DFT results

According to hybrid DFT (HSE06), a pair made of an aluminum substitutional on hafnium and a tantalum substitutional on hafnium in monoclinic HfO₂ (charge -1, spin 1/2, about C1 symmetry, nucleus: Hf with 7 O at 2.05 to 2.29 Å, 3.24 Å from the atom with the most spin) has a spin density integrated over the atom's Voronoi cell of 0.036 electrons and an integrated d spin density inside the atomic PAW sphere of 0.030 electrons. At the PBEsol on HSE06 geometries level, a pair made of a boron substitutional on silicon and a sulfur substitutional on carbon in 4H-SiC (4H polytype, charge 0, spin 1/2, on the hexagonal site of C and the hexagonal site of Si, about Cs symmetry, nucleus: Si with 4 C at 1.88 to 1.89 Å, 5.65 Å from the atom with the most spin) (remark: the cell is far too small for this state; sensitive to the k-mesh) shows a spin density integrated over the atom's Voronoi cell of 0.014 electrons.